1. ScCe$_{2}$Rb$_{2}$S$_{6}$ in C2/m: r2SCAN+rVV10 nearest neighbours (Sc–S) 2.61 Å, nearest neighbours (Ce–S) 2.77 Å, nearest neighbours (Rb–S) 3.31 Å
2. PtRuFeTa in Pmmm: r²SCAN nearest neighbours (Fe–Pt) 2.67 Å, nearest neighbours (Ta–Ru) 2.67 Å
3. TiCu4Zn8 in I4/mmm: r²SCAN nearest neighbours (Cu–Cu) 2.44 Å, nearest neighbours (Cu–Zn) 2.47 Å, nearest neighbours (Ti–Zn) 2.89 Å
4. AgGdSrS$_{3}$ in C2/m: r²SCAN nearest neighbours (Ag–S) 2.53 Å, nearest neighbours (Gd–S) 2.77 Å, nearest neighbours (Sr–S) 3.01 Å
5. Cu$_{10}$BaP$_{4}$ in C2/m: r²SCAN nearest neighbours (Cu–P) 2.25 Å, nearest neighbours (Ba–P) 3.17 Å
6. Sr8La in I4/mmm: r²SCAN nearest neighbours (Sr–Sr) 4.05 Å, nearest neighbours (Sr–La) 4.11 Å
7. AuPt$_{2}$Mg$_{6}$ in P$\bar{3}$m1: r²SCAN nearest neighbours (Mg–Au) 2.62 Å, nearest neighbours (Mg–Pt) 2.65 Å
8. ZrPd6Cu5 in Cmmm: r²SCAN nearest neighbours (Pd–Cu) 2.59 Å, nearest neighbours (Zr–Pd) 2.70 Å
9. TcTl$_{2}$Cl$_{6}$ in Fm$\bar{3}$m: r2SCAN+rVV10 nearest neighbours (Tc–Cl) 2.35 Å, nearest neighbours (Tl–Cl) 3.44 Å
10. Ra$_{3}$Fe$_{2}$CmO$_{9}$ in P$\bar{3}$m1: r2SCAN+U nearest neighbours (Fe–O) 2.00 Å, nearest neighbours (Cm–O) 2.12 Å, nearest neighbours (Ra–O) 2.89 Å
11. Pt$_{5}$MnMg$_{4}$ in P4/mmm: r²SCAN nearest neighbours (Mn–Pt) 2.71 Å, nearest neighbours (Mg–Pt) 2.73 Å
12. Li4Ho3SbSe8 in R-3m: r²SCAN nearest neighbours (Li–Se) 2.83 Å, nearest neighbours (Ho–Se) 2.84 Å, nearest neighbours (Sb–Se) 2.86 Å
13. Ga$_{2}$Cu$_{2}$Sc in Immm: r²SCAN nearest neighbours (Cu–Ga) 2.44 Å, nearest neighbours (Sc–Ga) 2.92 Å
14. Ca2RuRhGe2 in P-4m2: r²SCAN nearest neighbours (Rh–Ge) 2.49 Å, nearest neighbours (Ru–Ge) 2.49 Å, nearest neighbours (Ca–Ru) 3.02 Å
15. Al$_{2}$CuLa$_{3}$O$_{9}$ in P$\bar{3}$m1: r²SCAN nearest neighbours (Al–O) 1.88 Å, nearest neighbours (Cu–O) 1.95 Å, nearest neighbours (La–O) 2.67 Å
16. GaRhSr$_{4}$ in C2/c: r²SCAN nearest neighbours (Sr–Rh) 3.14 Å, nearest neighbours (Sr–Ga) 3.36 Å
17. In$_{7}$Ni$_{3}$ in Im$\bar{3}$m: r²SCAN nearest neighbours (Ni–In) 2.65 Å, nearest neighbours (Ni–Ni) 2.65 Å
18. TlDyCdCl6 in P-31c: r2SCAN+rVV10 nearest neighbours (Cd–Cl) 2.63 Å, nearest neighbours (Dy–Cl) 2.64 Å, nearest neighbours (Tl–Cl) 3.16 Å
19. MnCuK$_{2}$S$_{4}$ in Fddd: r²SCAN nearest neighbours (Mn–S) 2.13 Å, nearest neighbours (Cu–S) 2.28 Å, nearest neighbours (K–S) 3.30 Å
20. MgGa2S4 in I-4: r²SCAN nearest neighbours (Ga–S) 2.28 Å, nearest neighbours (Mg–S) 2.46 Å
21. Pd$_{6}$La$_{2}$Sb in C2/m: r²SCAN nearest neighbours (Pd–Sb) 2.62 Å, nearest neighbours (La–Pd) 3.00 Å
22. RhPdBi in P4/nmm: r²SCAN nearest neighbours (Rh–Bi) 2.73 Å, nearest neighbours (Pd–Bi) 2.75 Å
23. Ga$_{4}$Au$_{2}$Sc$_{3}$ in C2/m: r²SCAN nearest neighbours (Ga–Ga) 2.50 Å, nearest neighbours (Au–Ga) 2.54 Å, nearest neighbours (Sc–Ga) 2.87 Å, nearest neighbours (Sc–Au) 2.92 Å
24. YTl$_{2}$CsI$_{6}$ in R3: r2SCAN+rVV10 nearest neighbours (Y–I) 3.03 Å, nearest neighbours (Tl–I) 3.39 Å, nearest neighbours (Cs–I) 3.71 Å